Computed values

Within r²SCAN, the (010) surface of SnGe4C (Cm) (3.8 Å film) is found to have an E_surf of 0.67 J/m^2.
The (110) surface of RhPt4Al5 (P4/m) (19.1 Å film) was studied in optPBE-vdW (remark: doubtful: it includes the strain energy of another functional's geometry), where its E_surf equals 1.60 J/m^2.
Within r²SCAN, the SrMg2Cu2Sn2 (10-11) surface (R-3m, no. 166) (11.5 Å thick film) is found to have an E_surf of 1.21 J/m^2.
Within r²SCAN, the Cd3Zn2S5 (100) surface (C2, no. 5) (8.9 Å thick film) is found to have an E_surf of 0.90 J/m^2.
The (110) surface of Sc4GeO8 (C2/m) (8.9 Å film) was studied in SevenNet-0 (machine-learned potential), where its E_surf equals 1.26 J/m^2.
Within r²SCAN, the Co2PtNi8 (001) surface (C2/m, no. 12) (5.4 Å thick film) is found to have an E_surf of 2.70 J/m^2.
Within HSE, the (11-20) surface of CaYPd4Al2 (P-6m2) (8.6 Å film) (remark: doubtful: it includes the strain energy of another functional's geometry) is found to have an E_surf of 1.23 J/m^2.
Within MACE-MPA-0 (machine-learned potential), the Hf4CuZn (110) surface (P4/mmm, no. 123) (8.9 Å thick film) is found to have an E_surf of 1.71 J/m^2.
Within GGA-PBEsol, the (110) surface of V4Cr5 (I4/mmm) (18.3 Å film) is found to have an E_surf of 3.15 J/m^2.
Within GGA-PBEsol, the CoCuAl (100) surface (P2_1/m, no. 11) (15.4 Å thick film) is found to have an E_surf of 1.93 J/m^2.
Within PET-OMat-S (machine-learned potential), the (001) surface of Y3Zn2Si4 (C2/m) (15.7 Å film) is found to have an E_surf of 1.01 J/m^2.
Within r²SCAN, the rhombohedral NaN3 (11-20) surface (10.9 Å thick film) is found to have an E_surf of 0.25 J/m^2.
the CaMgIn (001) surface (Pnma, no. 62) (8.7 Å thick film) was studied in AM05, where its E_surf equals 0.89 J/m^2.
the K2Ag2GeSe4 (010) surface (Fddd, no. 70) (10.2 Å thick film) was studied in r²SCAN, where its E_surf equals 0.26 J/m^2.
The (11-20) surface of K5AuP2 (R-3m) (8.3 Å film) was studied in GGA-PBEsol, where its E_surf equals 0.41 J/m^2.
Within vdW-DF-C09, the ScZn2 (10-10) surface (P6_3/mmc, no. 194) (13.5 Å thick film) (remark: doubtful: it includes the strain energy of another functional's geometry) is found to have an E_surf of 1.91 J/m^2.